| Compound | Space group | System | Method | Remark | Isotropic ¹¹⁹Sn hyperfine coupling constant A_iso [MHz] | ¹¹⁹Sn dipolar hyperfine coupling T (A∥ = a_iso + 2T) [MHz] |
|---|---|---|---|---|---|---|
| rutile SnO2 | P42/mnm | Fe on Sn's site, charge -1, spin 5/2, about D2h symmetry, nucleus: Sn with 6 O at 2.04 to 2.09 Å, 3.16 Å from the atom with the most spin, mean of 2 alike | HSE06 | the isotropic part lacks core polarization | -10.9 | -1.01 |